Experiment gives InAs (F-43m) a shear modulus of 28 GPa, a Young's modulus of 74 GPa and a Poisson's ratio of 0.3. When InAs (P63/mmc) is calculated with revPBE, the density of states within about 0.2 eV of the Fermi level is 0.453 states/eV per atom, the mean Fermi velocity is 6.831 10⁵ m/s, the shear modulus (Hill average) is 17.01 GPa, the Young's modulus (Hill average) is 46.25 GPa, the energy relative to the zinc blende structure is 269.7 meV/atom and the Poisson's ratio (Hill average) is 0.359.
We ran DFT (PBE) on LiNiP (P4/nmm, tetragonal) (at the lattice parameters of LiBeP) and found that its density of states within about 0.2 eV of the Fermi level is 0.713 states/eV per atom.